Computed values

formula  space group  theory  remark  result
In2GaAlSb4  R3m  AK13  -  hole effective mass m_h* harmonically averaged over directions 0.095 m_e
TlRbSe  F-43m  PBEsol+D3(BJ)  -  hole effective mass m_h* harmonically averaged over directions 0.978 m_e
InGa6N7  R3m  r2SCAN  -  hole effective mass m_h* harmonically averaged over directions 0.586 m_e
AlGaPSb  Pmc21  TM  -  hole effective mass m_h* harmonically averaged over directions 0.261 m_e; excess enthalpy over a mechanical mixture of Pmc21 Al2PSb and Pmc21 Ga2PSb 6.142 meV/atom
Hg3As2BrCl  P1  rVV10  -  hole effective mass m_h* harmonically averaged over directions 0.202 m_e; isotropic shear modulus μ (Hill approximation) 7.22 GPa; isotropic Young's modulus in the Voigt–Reuss–Hill (VRH) scheme 19.57 GPa; highest Gamma-point phonon wavenumber of the calculated cell 237.0 cm^-1; excess enthalpy over a mechanical mixture of P-1 Hg3As2Cl2 and P-1 Hg3As2Br2 1.807 meV/atom; ν_VRH 0.356
RbZnP  P-6m2  r2SCAN  -  hole effective mass m_h* harmonically averaged over directions 0.260 m_e
Li2HgBr2I2  P1  TM  doubtful  hole effective mass m_h* harmonically averaged over directions 1.069 m_e
Cd2MgSeTe2  Imm2  r2SCAN  -  hole effective mass m_h* harmonically averaged over directions 0.315 m_e
Cs5F4Cl  C2/m  rMS-RPBEl  doubtful  hole effective mass m_h* harmonically averaged over directions 5.843 m_e
BaSr3Cl4I4  I4mm  r2SCAN  doubtful  hole effective mass m_h* harmonically averaged over directions 0.669 m_e
CdHgZnSe3  Imm2  TASK  -  hole effective mass m_h* harmonically averaged over directions 0.260 m_e
Al2SiTe  I-42d  PBEsol  -  hole effective mass m_h* harmonically averaged over directions 0.243 m_e; isotropic shear modulus μ (Hill approximation) 29.07 GPa; isotropic Young's modulus in the Voigt–Reuss–Hill (VRH) scheme 74.49 GPa; single-crystal elastic constant C11 82.52 GPa; single-crystal elastic constant C12 43.70 GPa
Zn3CdO2S2  C2  r2SCAN  -  hole effective mass m_h* harmonically averaged over directions 0.494 m_e; highest Gamma-point phonon wavenumber of the calculated cell 473.9 cm^-1; excess enthalpy over a mechanical mixture of I-42d Cd2OS and I-42d Zn2OS 4.671 meV/atom
MgZn2P2  P-3m1  r2SCAN  -  hole effective mass m_h* harmonically averaged over directions 0.316 m_e
HgZn2Se3  C2  LDA  -  hole effective mass m_h* harmonically averaged over directions 0.384 m_e
RbB2NbO6  R-3  r2SCAN+D3(BJ)-ATM  doubtful  hole effective mass m_h* harmonically averaged over directions 1.887 m_e
Pb2Sn2SeSTe2  Pm  r2SCAN  doubtful  hole effective mass m_h* harmonically averaged over directions 0.108 m_e
Cu4HfTe4  I-42m  PBEsol  -  hole effective mass m_h* harmonically averaged over directions 0.495 m_e; isotropic shear modulus μ (Hill approximation) 29.50 GPa; isotropic Young's modulus in the Voigt–Reuss–Hill (VRH) scheme 76.33 GPa; single-crystal elastic constant C11 87.84 GPa; single-crystal elastic constant C12 44.49 GPa
Ag4C2SO5  Pm  r2SCAN  -  hole effective mass m_h* harmonically averaged over directions 0.966 m_e; highest Gamma-point phonon wavenumber of the calculated cell 1590 cm^-1
In2GaAl3P6  P-4m2  LDA  -  hole effective mass m_h* harmonically averaged over directions 0.257 m_e
CsIrSe2  R-3m  MGGAC  -  hole effective mass m_h* harmonically averaged over directions 0.855 m_e
BePb2Zn2Te5  R3m  r2SCAN  doubtful: the gap is so narrow that the bands may be inverted  hole effective mass m_h* harmonically averaged over directions 0.346 m_e
ordered Ga0.8Al0.2N  R3m  optB88-vdW  -  hole effective mass m_h* harmonically averaged over directions 0.453 m_e
Ga4AlAs2P3  Imm2  r2SCAN  -  hole effective mass m_h* harmonically averaged over directions 0.215 m_e